Calculated properties

compound & system & functional & remark & log10 of the prefactor of the reaction from the adsorbed state in s⁻¹ at 250 °C & log k (base 10, k in s⁻¹) for the surface reaction from the adsorbed state at 250 °C \\
\hline
amorphous SiO2 with 4.1 OH per nm² & reaction O-H* + HfCp2Me2 → O-Hf(C5H5)2Me* + CH4 (HfCp2Me2 = bis(cyclopentadienyl)dimethylhafnium) at a full inhibitor layer of trimethoxy(propyl)silane (bound by Si(nPr)(OMe)3 + H* → SiC5H13O2* + CH4O; 2.8 per nm²), 1.45 nm² cell, gas at 10 Pa & transition-state theory on r2SCAN+rVV10 & not checked against measurements; from a constrained structure, not a true saddle; one patch of a glass that a learned potential made; the slab has a lower form; with estimated vibrations & 12.1 & -31.6 \\